Computed values

We ran DFT-HSE06 on an O vacancy near the interface of amorphous HfO2 on amorphous InGaZnO4 (5.1 Å into the amorphous InGaZnO4 from interface 1, at a site bonded to 2 Ga + 1 In + 1 Zn) (remark: one site in one model; one charge is only metastable; the glass itself may hold the carrier; the defect moves or rebonds away from this site; not converged with the cell's size; a lower structure may be missing; this method missed its lab check) and found that its (+2/0) charge transition level above the VBM of amorphous InGaZnO₄ is 3.35 eV, its energy from the +2/0 transition level up to the amorphous InGaZnO₄ CBM is -0.72 eV, its (+2/0) charge transition level above the VBM of amorphous HfO₂ is 3.11 eV and its energy from the +2/0 transition level up to the amorphous HfO₂ CBM is 2.45 eV.